First-principles data

r2SCAN+rVV10 gives the 57Fe Mössbauer spectrum of TlCoFe2Br8 (space group P1) a mean isomer shift against α-iron of 0.56 mm/s.
DFT-r2SCAN gives the 57Fe Mössbauer spectrum of Fe6Rh3N (space group R-3m, no. 166) a mean isomer shift against α-iron of 0.20 mm/s.
DFT-r2SCAN gives the 57Fe Mössbauer spectrum of Mn4Fe2Sb3 (space group P-4m2, no. 115) a mean isomer shift against α-iron of 0.57 mm/s.
r2SCAN+rVV10 predicts that the 57Fe Mössbauer spectrum of C11H6As2Fe3O9 (space group Cmc21) has a mean isomer shift against α-iron of -0.22 mm/s.
DFT-r2SCAN predicts that the 57Fe Mössbauer spectrum of Hf6MnFe5 (space group Immm, no. 71) has a mean isomer shift against α-iron of -0.15 mm/s.